crystal  space group  case  method  lowest optical phonon at the zone centre (negative if imaginary) [cm⁻¹]
coronene (C24H12)  -  at p = 2 GPa  HSE06+D3(BJ)  49.73
BaTiAs2  Cmcm, no. 63  -  MACE-MPA-0+D3(BJ) (machine-learned potential)  19.21
AuCuSb2O2Se2  P-4m2, no. 115  -  MACE-MPA-0 (machine-learned potential)  -89.22
ordered Ga0.375Al0.625P0.125As0.875  Pm, no. 6  -  MACE-MPA-0 (machine-learned potential)  56.10